Calculated properties

[r2SCAN on HSE06 geometries] HfO₂ (hafnium(IV) oxide) in No. 29, zirconium-nitrogen pair (Zr_{Hf}–N_{O}), charge 0, spin 1/2, on the O site with 3 Hf at a mean 2.10 Å, about C1 symmetry, nucleus: O with 4 Hf at 2.13 to 2.24 Å, 2.78 Å from the atom with the most spin (remark: the electron may be partly the host's own): quadrupole coupling eQVzz/h of ¹⁷O = -1.58 MHz, net spin on the atom (in its Voronoi cell) = 0.026 electrons